Calculated properties

[r2SCAN+rVV10] Ba₅SiSb₂ (Pnma, no. 62): number of 5p electrons per antimony atom in filled states = 5.0, band center ε_5p − E_VBM of occupied Sb states = -1.17 eV
[DFT (r2SCAN)] NaRhF₅ (C2/c, no. 15): number of 4d electrons per rhodium atom in filled states = 6.6, band center ε_4d − E_VBM of occupied Rh states = -3.33 eV, number of 2p electrons per fluorine atom in filled states = 5.5, band center ε_2p − E_VBM of occupied F states = -3.65 eV
[DFT (r2SCAN)] SrSeO3 (P21/c): number of 4p electrons per selenium atom in filled states = 2.1, band center ε_4p − E_VBM of occupied Se states = -4.61 eV, number of 2p electrons per oxygen atom in filled states = 5.0, band center ε_2p − E_VBM of occupied O states = -2.29 eV
[DFT (r2SCAN)] La₂Ni₃AuGe₄ (P4̄m2, no. 115): number of 5d electrons per gold atom in filled states = 9.5, occupied Au 5d band center relative to the Fermi level = -5.35 eV, number of 4s electrons per germanium atom in filled states = 1.4, occupied Ge 4s band center relative to the Fermi level = -8.83 eV, number of 4p electrons per germanium atom in filled states = 3.0, occupied Ge 4p band center relative to the Fermi level = -3.19 eV
[DFT (r2SCAN)] Mg₃MnNi₂ (Fd3̄m, no. 227): number of 3d electrons per manganese atom in filled states = 5.8, occupied Mn 3d band center relative to the Fermi level = -2.62 eV, number of 3d electrons per nickel atom in filled states = 9.0, occupied Ni 3d band center relative to the Fermi level = -1.90 eV
[DFT (r2SCAN)] YBiTeO₆ (P3̄1c, no. 163): number of 4d electrons per yttrium atom in filled states = 1.1, band center ε_4d − E_VBM of occupied Y states = -3.28 eV, number of 6s electrons per bismuth atom in filled states = 1.8, band center ε_6s − E_VBM of occupied Bi states = -8.45 eV, number of 6p electrons per bismuth atom in filled states = 1.2, band center ε_6p − E_VBM of occupied Bi states = -4.22 eV
[DFT (r2SCAN)] Y₃Ru₂Si₃ (Cmcm, no. 63): number of 4d electrons per yttrium atom in filled states = 2.1, occupied Y 4d band center relative to the Fermi level = -2.25 eV, number of 4d electrons per ruthenium atom in filled states = 7.5, occupied Ru 4d band center relative to the Fermi level = -2.41 eV, number of 3p electrons per silicon atom in filled states = 2.9, occupied Si 3p band center relative to the Fermi level = -2.90 eV
[DFT (r2SCAN)] CrPd₉Zn₂ (P4/mmm, no. 123): number of 3d electrons per chromium atom in filled states = 4.8, occupied Cr 3d band center relative to the Fermi level = -1.85 eV, number of 4d electrons per palladium atom in filled states = 9.4, occupied Pd 4d band center relative to the Fermi level = -2.68 eV, number of 3d electrons per zinc atom in filled states = 10, occupied Zn 3d band center relative to the Fermi level = -6.98 eV
[DFT (r2SCAN)] Ba₂BiInO₆ (Fm3̄m, no. 225): number of 5s electrons per indium atom in filled states = 0.5, band center ε_5s − E_VBM of occupied In states = -5.48 eV, number of 5p electrons per indium atom in filled states = 0.7, band center ε_5p − E_VBM of occupied In states = -3.20 eV, number of 2p electrons per oxygen atom in filled states = 5.1, band center ε_2p − E_VBM of occupied O states = -1.46 eV
[DFT (r2SCAN)] HfZr₂CoRh₂Al₃ (Amm2, no. 38): number of 4d electrons per rhodium atom in filled states = 8.3, occupied Rh 4d band center relative to the Fermi level = -3.14 eV, number of 3p electrons per aluminum atom in filled states = 2.3, occupied Al 3p band center relative to the Fermi level = -3.02 eV
[DFT (r2SCAN)] KBiP₂S₆ (P2₁, no. 4): number of 3p electrons per sulfur atom in filled states = 4.6, band center ε_3p − E_VBM of occupied S states = -2.03 eV
[DFT (r2SCAN)] BaIn₂Si₂ (Cmcm, no. 63): number of 5p electrons per barium atom in filled states = 6.0, occupied Ba 5p band center relative to the Fermi level = -14.53 eV, number of 5s electrons per indium atom in filled states = 1.1, occupied In 5s band center relative to the Fermi level = -6.23 eV, number of 5p electrons per indium atom in filled states = 2.2, occupied In 5p band center relative to the Fermi level = -3.52 eV
[DFT (r2SCAN)] YSF (Pnma, no. 62): number of 4d electrons per yttrium atom in filled states = 1.4, band center ε_4d − E_VBM of occupied Y states = -3.48 eV, number of 3p electrons per sulfur atom in filled states = 4.8, band center ε_3p − E_VBM of occupied S states = -1.27 eV, number of 2p electrons per fluorine atom in filled states = 5.6, band center ε_2p − E_VBM of occupied F states = -5.25 eV
[DFT (r2SCAN)] SrYAgF6 (P-31c): number of 4d electrons per silver atom in filled states = 10, band center ε_4d − E_VBM of occupied Ag states = -0.61 eV, number of 4d electrons per yttrium atom in filled states = 1.0, band center ε_4d − E_VBM of occupied Y states = -4.03 eV, number of 2p electrons per fluorine atom in filled states = 5.7, band center ε_2p − E_VBM of occupied F states = -3.40 eV
[r2SCAN+rVV10] RbTl3Np2Se6 (C2/m): number of 5f electrons per neptunium atom in filled states = 3.9, band center ε_5f − E_VBM of occupied Np states = -1.32 eV, number of 4p electrons per selenium atom in filled states = 4.5, band center ε_4p − E_VBM of occupied Se states = -2.28 eV
[r2SCAN+rVV10] RaMg₂Sb₂ (P3̄m1, no. 164): number of 5s electrons per antimony atom in filled states = 1.8, band center ε_5s − E_VBM of occupied Sb states = -8.47 eV, number of 5p electrons per antimony atom in filled states = 5.0, band center ε_5p − E_VBM of occupied Sb states = -1.60 eV
[r2SCAN+rVV10] Ba₂Ca₂SbAsO (I4mm, no. 107): number of 4s electrons per arsenic atom in filled states = 1.8, band center ε_4s − E_VBM of occupied As states = -9.25 eV, number of 4p electrons per arsenic atom in filled states = 4.9, band center ε_4p − E_VBM of occupied As states = -1.21 eV, number of 2p electrons per oxygen atom in filled states = 5.4, band center ε_2p − E_VBM of occupied O states = -3.26 eV
[DFT (r2SCAN)] Zr₈Co₂RhCu (C222, no. 21): number of 3d electrons per copper atom in filled states = 9.6, occupied Cu 3d band center relative to the Fermi level = -3.82 eV
[DFT (r2SCAN)] Ti₆VRu₅ (Immm, no. 71): number of 3d electrons per titanium atom in filled states = 2.8, occupied Ti 3d band center relative to the Fermi level = -2.46 eV, number of 3d electrons per vanadium atom in filled states = 3.9, occupied V 3d band center relative to the Fermi level = -1.80 eV, number of 4d electrons per ruthenium atom in filled states = 7.4, occupied Ru 4d band center relative to the Fermi level = -2.94 eV
[DFT (r2SCAN)] La₃Cu₄Ga₄ (Immm, no. 71): number of 5d electrons per lanthanum atom in filled states = 2.1, occupied La 5d band center relative to the Fermi level = -2.07 eV, number of 4f electrons per lanthanum atom in filled states = 0.1, occupied La 4f band center relative to the Fermi level = -1.51 eV, number of 3d electrons per copper atom in filled states = 9.7, occupied Cu 3d band center relative to the Fermi level = -3.12 eV
[DFT (r2SCAN)] Ti₂NiIr₂CuGa₂ (P4̄m2, no. 115): number of 3d electrons per titanium atom in filled states = 2.9, occupied Ti 3d band center relative to the Fermi level = -2.64 eV, number of 3d electrons per nickel atom in filled states = 8.8, occupied Ni 3d band center relative to the Fermi level = -2.58 eV, number of 5d electrons per iridium atom in filled states = 8.0, occupied Ir 5d band center relative to the Fermi level = -3.42 eV
[r2SCAN+rVV10] Fr2KAt3 (P-3m1): number of 3p electrons per potassium atom in filled states = 6.0, band center ε_3p − E_VBM of occupied K states = -12.64 eV, number of 6p electrons per astatine atom in filled states = 5.7, band center ε_6p − E_VBM of occupied At states = -0.45 eV
[DFT (r2SCAN)] CaMgCuGa (C2/m, no. 12): number of 3d electrons per copper atom in filled states = 9.8, occupied Cu 3d band center relative to the Fermi level = -3.05 eV, number of 4s electrons per gallium atom in filled states = 1.5, occupied Ga 4s band center relative to the Fermi level = -6.30 eV, number of 4p electrons per gallium atom in filled states = 3.3, occupied Ga 4p band center relative to the Fermi level = -2.03 eV
[DFT (r2SCAN)] Fe2Ni9Rh (P4/mmm): number of 3d electrons per iron atom in filled states = 6.6, occupied Fe 3d band center relative to the Fermi level = -3.75 eV, number of 3d electrons per nickel atom in filled states = 8.8, occupied Ni 3d band center relative to the Fermi level = -2.48 eV, number of 4d electrons per rhodium atom in filled states = 8.4, occupied Rh 4d band center relative to the Fermi level = -3.20 eV
[DFT (r2SCAN)] CoRh₃ (Imm2, no. 44): number of 3d electrons per cobalt atom in filled states = 7.6, occupied Co 3d band center relative to the Fermi level = -2.85 eV, number of 4d electrons per rhodium atom in filled states = 8.2, occupied Rh 4d band center relative to the Fermi level = -3.15 eV
[DFT (r2SCAN)] YCu2Ge2 (P4/nmm): number of 4d electrons per yttrium atom in filled states = 2.2, occupied Y 4d band center relative to the Fermi level = -2.77 eV, number of 3d electrons per copper atom in filled states = 9.7, occupied Cu 3d band center relative to the Fermi level = -3.69 eV, number of 4s electrons per germanium atom in filled states = 1.5, occupied Ge 4s band center relative to the Fermi level = -8.99 eV
[DFT (r2SCAN)] Sc₄GeP₂ (Cmcm, no. 63): number of 3p electrons per phosphorus atom in filled states = 4.1, occupied P 3p band center relative to the Fermi level = -3.34 eV
[DFT (r2SCAN)] CrRhPt (I4mm, no. 107): number of 3d electrons per chromium atom in filled states = 4.9, occupied Cr 3d band center relative to the Fermi level = -2.19 eV, number of 4d electrons per rhodium atom in filled states = 8.3, occupied Rh 4d band center relative to the Fermi level = -2.71 eV, number of 5d electrons per platinum atom in filled states = 8.9, occupied Pt 5d band center relative to the Fermi level = -3.80 eV
[r2SCAN+rVV10] H₂BOF₃ (P2₁/c, no. 14): number of 2p electrons per fluorine atom in filled states = 5.5, band center ε_2p − E_VBM of occupied F states = -1.96 eV
[DFT (r2SCAN)] HfPd₆Te (P4/mmm, no. 123): number of 5d electrons per hafnium atom in filled states = 2.7, occupied Hf 5d band center relative to the Fermi level = -3.34 eV, number of 4d electrons per palladium atom in filled states = 9.3, occupied Pd 4d band center relative to the Fermi level = -2.97 eV, number of 5s electrons per tellurium atom in filled states = 1.8, occupied Te 5s band center relative to the Fermi level = -12.28 eV
[DFT (r2SCAN)] Y₄AlSe₂S (P2/m, no. 10): number of 4d electrons per yttrium atom in filled states = 2.1, occupied Y 4d band center relative to the Fermi level = -3.12 eV, number of 3p electrons per aluminum atom in filled states = 2.4, occupied Al 3p band center relative to the Fermi level = -1.33 eV, number of 4p electrons per selenium atom in filled states = 4.6, occupied Se 4p band center relative to the Fermi level = -4.76 eV
[DFT (r2SCAN)] Ti₂TaMo (F4̄3m, no. 216): number of 3d electrons per titanium atom in filled states = 2.8, occupied Ti 3d band center relative to the Fermi level = -1.38 eV, number of 5d electrons per tantalum atom in filled states = 4.1, occupied Ta 5d band center relative to the Fermi level = -1.74 eV, number of 4d electrons per molybdenum atom in filled states = 5.4, occupied Mo 4d band center relative to the Fermi level = -1.80 eV